DFT results

With PBEsol on HSE06 geometries, we obtain for the ($\mathrm{F_{N}}$ + $\mathrm{v_{Ga}}$) complex in wurtzite GaN (space group P6$_3$mc) (charge +1, spin 1, about Cs symmetry, nucleus: Ga with 4 N at 1.88 to 1.99 Å, 3.29 Å from the atom with the most spin, mean of 2 alike) (remark: the ground state is unsure) a ⁶⁹Ga nuclear quadrupole coupling eQV_zz/h of -19.2 MHz and a local spin population from Voronoi analysis of 0.001 electrons.